Computed values

Formula & Symmetry & Case & Theory & Remark & Result \\
\hline
Cu2In2S3Te & C2 & at 2 GPa & MACE-MPA-0+D3(BJ) (machine-learned potential) & - & average volume per atom 22.4 A^3/atom \\
CoNb6 & I4/mmm, tetragonal & uniaxial strain ∥ [001]: +1.5% & DFT (r2SCAN) & - & density of electronic states g(E) within roughly 0.2 eV on either side of the Fermi level 1.069 states/eV per atom; E_strain 2.013 meV/atom; uniaxial stress (tension positive) 2.626 GPa \\
Ru7Rh2Ni & P3m1, trigonal & under biaxial strain of -4.5% in the (0001) plane & optB86b-vdW & - & computed bandgap 0.00 eV \\
Ru4PtNi & Pm, monoclinic & - & DFT-PBEsol & - & average volume per atom 13.2 A^3/atom \\
Cu2TiSe2Te & Imm2 & +1.5% biaxial strain in the (001) plane & hybrid DFT (HSE06) & - & computed bandgap 1.19 eV \\
CrZn & P4/nmm & spins 90° spiral & DFT-PBEsol & - & computed bandgap 0.00 eV \\
Ag9Cu3Sn4 & Pm & -3% biaxial strain in the (010) plane & DFT-PBEsol & - & density of electronic states g(E) within roughly 0.4 eV on either side of the Fermi level 0.252 states/eV per atom; average of the two in-plane principal stresses (tension taken as positive) -4.945 GPa \\
Sc5AgS8 & F-43m, cubic & under biaxial strain of +1% in the (111) plane & DFT (r2SCAN) & - & computed lowest direct band-gap energy E_dir 1.680 eV \\
C6N6O3 & P21/c, monoclinic & 2 GPa & r2SCAN+D3(BJ) & - & longest N bond length in the first coordination shell 1.374 Å; relative volume variation -11.24 % \\
Hg2MnPN4 & Fmm2, orthorhombic & - & DFT-PBEsol & - & total magnetic moment per atom 0.00 μB per atom \\
SrC2 (strontium carbide) & P-1, triclinic & relaxed from P-1 polymorph 1 & DFT-PBEsol & - & orientationally averaged electronic relative permittivity ε_r,∞ 3.725; static refractive index n(0) averaged over directions 1.930 \\
PuAl2 & Cmmm, orthorhombic & - & DFT (LDA) & - & total magnetic moment per atom 0.00 μB per atom \\
MnFe3PtPd & Pmm2, orthorhombic & - & DFT (LDA) & doubtful & total magnetic moment per atom 0.91 μB per atom \\
AgHg2GaS4 & I-42m, tetragonal & - & DFT-PBEsol & - & formation enthalpy -0.37 eV atom⁻¹ \\
Fe2In3 & P-3m1 & +1% biaxial strain in the (0001) plane & WC & - & average volume per atom 19.0 A^3/atom \\
Sr2Mg2ZnHg3Si4 & P1, triclinic & - & PET-OMAD-S (machine-learned potential) & doubtful & transverse elastic wave velocity in the polycrystal 1.956 km/s; elastic Debye temperature θ_D 234.1 K \\